We ran PBEsol on Ga<sub>2</sub>Sc<sub>2</sub>YN<sub>5</sub> (space group #166) and found that its ΔE<sub>f</sub> is -1.22 eV per atom. We ran r²SCAN on InHfS (space group #129) and found that its ΔE<sub>f</sub> is -0.84 eV per atom. When InSiTe<sub>3</sub> (space group #162) (under biaxial strain of +2.4% in the (0001) plane) is calculated with HSE03, the theoretical minimum direct band gap is 1.149 eV. When Ga6ScAlO12 (space group R-3) is calculated with r²SCAN, the ΔE<sub>f</sub> is -2.37 eV per atom. We ran HSE06 on GaCd<sub>2</sub>PN<sub>4</sub> (space group #31) (lattice parameters set to Cd<sub>2</sub>InPN<sub>4</sub> values) and found that its theoretical minimum direct band gap is 1.680 eV. We ran r²SCAN on GaCu<sub>2</sub>Rh (space group #123) and found that its lattice parameter a is 3.598 Å, its ρ<sub>calc</sub> is 9.836 g/cm^3, its average nearest-neighbor distance ⟨d<sub>NN</sub>⟩ is 2.544 Å, its shortest Cu–neighbor distance in the first coordination shell is 2.544 Å and its longest Cu–neighbour distance in the first coordination sphere is 2.656 Å. We ran r²SCAN on RhMgCsCl<sub>6</sub> (space group #149) and found that its static dielectric constant is 5.3. When ZnO (space group P3m1) (+2.4% biaxial strain in the (0001) plane) is calculated with PET-OMat-S (machine-learned potential), the elastic strain energy is 9.753 meV/atom and the mean in-plane stress (negative in compression) is 5.200 GPa. When InGaAs2O8 (space group C2) is calculated with MACE-MPA-0 (machine-learned potential), the ΔE<sub>f</sub> is -1.58 eV per atom. We ran r2SCAN+D3(BJ) on Y2CBr2 (space group R-3m) and found that its average volume per atom is 23.6 A^3/atom. When CdHgZnSe3 (space group P3m1) is calculated with HSE06, the theoretical E<sub>gap</sub> is 0.91 eV. When Ag<sub>2</sub>IrTi (space group #123) is calculated with PBEsol, the average volume per atom is 15.5 A^3/atom. We ran GW (G0W0@r2SCAN) on C2H3AgClN (space group P21/m) (at 1.5 GPa) and found that its theoretical E<sub>gap</sub> is 5.42 eV. We ran r²SCAN on PbPtO4 (space group I41md) and found that its average volume per atom is 12.4 A^3/atom. We ran HSE06 on Ag<sub>2</sub>Zn<sub>3</sub>Sr (space group #191) (lattice parameters set to SrAu<sub>3</sub>Ag<sub>2</sub> values) and found that its density of states within about 0.2 eV of the Fermi energy is 0.406 states/eV per atom. We ran optPBE-vdW on AlNiSb (space group #216) and found that its average volume per atom is 18.1 A^3/atom.